Computed values

Ta5Ni8 in R-3m / HSE06 / DOS near E_F (about ±0.4 eV) 0.581 states/eV per atom
Ba2IrAgN in P4/mmm, neutral N monovacancy (V_N), 30-atom supercell / HSE06 / DOS near E_F (about ±0.4 eV) 0.377 states/eV per atom
LaYP2 in R-3m, Se substituting for P, 12.5% Se / HSE06 / DOS near E_F (about ±0.4 eV) 0.132 states/eV per atom
Ga8Al3 in C2/m, neutral Al monovacancy (V_Al) (next to 1 Al and 11 Ga), 44-atom supercell / r2SCAN / DOS near E_F (about ±0.4 eV) 0.356 states/eV per atom
WRu2 in C2/c, Nb-for-W substitution (Nb_W), 1 out of 16 / HSE06 / DOS near E_F (about ±0.4 eV) 0.551 states/eV per atom
La2Ir3CoSi4 in P-4m2 / PBEsol (remark: doubtful: it relaxed to a cell whose proportions differ from the given one's by over 8%) / DOS near E_F (about ±0.4 eV) 0.516 states/eV per atom
Hf4RhCu in P4/mmm / mBEEF / DOS near E_F (about ±0.4 eV) 0.655 states/eV per atom
Ti2TaNbAl11Hg in P4/mmm / r2SCAN+rVV10 / DOS near E_F (about ±0.4 eV) 0.398 states/eV per atom
Ti2Ni3 in Cmcm, Pt-for-Ni substitution (Pt_Ni) (next to 7 Ni and 5 Ti), x_Pt = 16.7% / LDA / DOS near E_F (about ±0.4 eV) 0.846 states/eV per atom
Pt3Al in I4/mcm, Mg substituting for Al, 12.5% Mg / r2SCAN-L / DOS near E_F (about ±0.4 eV) 0.570 states/eV per atom
Zr3MoSi2 in Pmc2_1, Mn-for-Mo substitution (Mn_Mo), 1 out of 4 / HSE06 / DOS near E_F (about ±0.4 eV) 0.502 states/eV per atom / spin polarisation in the vicinity of the Fermi level 1.34 % / M_tot per cell 3.485 μB / largest on-site spin moment 4.023 μB
cubic Laves phase TaCr2, Nb-for-Cr substitution (Nb_Cr), 1 out of 16 / r2SCAN / DOS near E_F (about ±0.4 eV) 0.868 states/eV per atom
Ge7Si5C2 in R3m / LDA / DOS near E_F (about ±0.4 eV) 0.084 states/eV per atom
AuCu4In in F-43m, Cd-for-In substitution (Cd_In), 1 out of 4 / vdW-DF3-opt1 / DOS near E_F (about ±0.4 eV) 0.328 states/eV per atom
Ba2Al7Ge in P-4m2, Sn-for-Al substitution (Sn_Al) (site 3 of 5), 1 out of 28 / HISS / DOS near E_F (about ±0.4 eV) 0.209 states/eV per atom
Mg6RhIn2 in P31m, Cd-for-In substitution (Cd_In), 1 out of 12 / rev-vdW-DF2 (remark: doubtful) / DOS near E_F (about ±0.4 eV) 0.378 states/eV per atom
Ni5InTe in P4/mmm, Se-for-Te substitution (Se_Te), 1 out of 4 / LDA / DOS near E_F (about ±0.4 eV) 0.643 states/eV per atom
FeIr3 in Pm-3m, Mn substituting for Fe, 1 in 8 / PBEsol (remark: doubtful: the cells may be in different spin or electronic states, so their differences needn't come from the stated change) / DOS near E_F (about ±0.4 eV) 1.148 states/eV per atom / spin polarisation in the vicinity of the Fermi level 8.86 % / M_tot per cell 8.008 μB / largest on-site spin moment 2.493 μB
YCuZn in P31m, Cd-for-Zn substitution (Cd_Zn), 1 out of 9 / vdW-DF / DOS near E_F (about ±0.4 eV) 0.715 states/eV per atom
TaNi3 in R-3m / PBEsol / DOS near E_F (about ±0.4 eV) 0.681 states/eV per atom
2H-Ag / PBEsol / DOS near E_F (about ±0.4 eV) 0.297 states/eV per atom
WTi2SiC4 in Pm / optB88-vdW / DOS near E_F (about ±0.4 eV) 0.356 states/eV per atom
WC-type ZrSe, neutral O interstitial (O_i), 54-atom supercell / HSE06 / DOS near E_F (about ±0.4 eV) 0.105 states/eV per atom
Ta2Nb2W7Mo in P3m1, neutral Nb monovacancy (V_Nb) (14-fold site), 36-atom supercell / r2SCAN+SOC / DOS near E_F (about ±0.4 eV) 0.529 states/eV per atom
Sc6NiZn5 in Cmmm / vdW-DF / DOS near E_F (about ±0.4 eV) 0.822 states/eV per atom
Pd9CuBi2 in P4/mmm / N12 / DOS near E_F (about ±0.4 eV) 0.666 states/eV per atom
Nb5Fe4Si4 in I4/m, neutral Nb-on-Fe antisite (Nb_Fe), 26-atom supercell / r2SCAN / DOS near E_F (about ±0.4 eV) 0.604 states/eV per atom
B20 PtAl, Ni-for-Pt substitution (Ni_Pt), 1 out of 32 / PBEsol (remark: doubtful) / DOS near E_F (about ±0.4 eV) 0.204 states/eV per atom
Mg3Rh3Ge in R-3m / r2SCAN+rVV10 / DOS near E_F (about ±0.4 eV) 0.200 states/eV per atom
Zr3NbSi4C8 in Pm / r2SCAN+D3(BJ)-ATM+SOC / DOS near E_F (about ±0.4 eV) 0.215 states/eV per atom
Ag2Cu3 in P4/nmm, Mg-for-Ag substitution (Mg_Ag) (13-fold site), 1 out of 16 / PBEsol / DOS near E_F (about ±0.4 eV) 0.295 states/eV per atom
Sc3SiS2 in Immm, neutral H interstitial (H_i), 30-atom supercell / HSE06 / DOS near E_F (about ±0.4 eV) 0.261 states/eV per atom